DFT results

* Sr2EuFeO5 in Fmmm, no. 69: r2SCAN+U hole mass (along a) 2.2 m_e, hole mass (along c) 3.0 m_e, hole mass (along b) 3.4 m_e
* BaIn2F8 in C2/m, no. 12: r2SCAN hole mass (at 8° from [10−1]) 4.2 m_e, hole mass (along b) 16 m_e, hole mass (at 19° from [101]) 26 m_e
* BaCd2(PO4)2 in R-3: r2SCAN hole mass (in the ab plane) 2.8 m_e, hole mass (along c) 3.4 m_e
* AgTeO4 in P2/m: r2SCAN+rVV10 hole mass (at 2° from [101]) 6.7 m_e, hole mass (along b) 6.8 m_e, hole mass (at 2° from [10−1]) 37 m_e
* Li8NbO6 in P-1, no. 2: r2SCAN hole mass (at 45° from the normal to the ab plane) 8.8 m_e, hole mass (at 26° from the normal to the ac plane) 16 m_e
* diopside (CaMgSi2O6) in C2/c: r2SCAN hole mass (at 35° from c) 1.6 m_e, hole mass (at 35° from the normal to the bc plane) 7.9 m_e, hole mass (along b) 13 m_e
* YBiIrO6 in P-31c, no. 163: r2SCAN hole mass (in the ab plane) 0.59 m_e, hole mass (along c) 0.74 m_e
* SrCo2(HAsO4)(AsO4)(OH)·H2O in P21/c: r2SCAN+U hole mass (along b) 23 m_e
* CuGaTeSe in Cc, no. 9: r2SCAN+rVV10 hole mass (at 18° from the normal to the bc plane) 0.29 m_e, hole mass (along b) 0.58 m_e, hole mass (at 18° from c) 0.85 m_e
* NpHfN2Te in P21/m: r2SCAN hole mass (along b) 0.33 m_e, hole mass (at 7° from [101]) 0.92 m_e, hole mass (at 13° from [10−1]) 6.4 m_e
* Fr3(B12H12)Cl in R-3m, no. 166: r2SCAN hole mass (in the ab plane) 2.5 m_e, hole mass (along c) 2.9 m_e
* C21H48N3NaZn in P1, no. 1: r2SCAN+rVV10 hole mass (along [01−1]) 1.1 m_e
* FeTiO3 in Cmcm: r2SCAN+U hole mass (along a) 17 m_e, hole mass (along c) 18 m_e
* PbCdZnO4 in Imma: r2SCAN hole mass (along a) 0.88 m_e, hole mass (along b) 8.8 m_e, hole mass (along c) 17 m_e
* wolframite-type ScTaO4: r2SCAN hole mass (along b) 2.5 m_e, hole mass (at 8° from the normal to the ab plane) 3.1 m_e, hole mass (at 8° from a) 7.0 m_e
* Ba2NbMoN5 in Cmc2_1, no. 36: r2SCAN hole mass (along c) 1.5 m_e, hole mass (along a) 2.0 m_e, hole mass (along b) 5.1 m_e
* CrVO4-III: r2SCAN+U hole mass (along a) 2.2 m_e, hole mass (along c) 3.3 m_e, hole mass (along b) 17 m_e
* Ba2ZnO2F2 in I4/mmm: r2SCAN hole mass (in the ab plane) 0.49 m_e
* K6Br5F in C2/m, no. 12: r2SCAN+rVV10 hole mass (along a) 3.0 m_e, hole mass (along b) 3.4 m_e, hole mass (normal to the ab plane) 6.9 m_e
* K6ZnO4 in P6_3mc, no. 186: r2SCAN hole mass (along c) 17 m_e
* KHF in C2/m: r2SCAN+rVV10 hole mass (at 13° from c) 5.5 m_e, hole mass (along b) 6.3 m_e, hole mass (at 13° from the normal to the bc plane) 14 m_e
* KSc5S8 in C2/m, no. 12: r2SCAN hole mass (along b) 0.51 m_e, hole mass (at 4° from the normal to the bc plane) 0.63 m_e, hole mass (at 4° from c) 3.0 m_e
* BaCe2ZnN4 in Cmcm: r2SCAN hole mass (along a) 1.0 m_e, hole mass (along b) 1.8 m_e, hole mass (along c) 5.2 m_e
* CeGdO2Te in I4mm, no. 107: r2SCAN hole mass (in the ab plane) 43 m_e, hole mass (along c) 14 m_e